Calculated properties

Formula	System	Functional	Remark	q_IAO(In) in the ground state [e]
Al2O3 on indium-terminated (001) InP	In atom (bonded to 2 O at 2.09 to 2.25 Å and 2 P at 2.52 to 2.60 Å; 0.0 Å from the defect's centre; 0.6 Å into the InP from the interface) at an In dangling bond (backed by two P and one O) (charge +1; 0.6 Å into the InP from the interface) in a stack	HSE	one small model of the interface; the defect has rebonded away from its first site	0.81